- oxygen vacancy near the GeO2/Ge(110) interface, 4.4 Å from interface 1 in a-GeO2, coordinated by 2 Ge: HISS (remark: one site in one model; shallow levels aren't counted) most stable charge state over the full Ge bandgap 0.00 e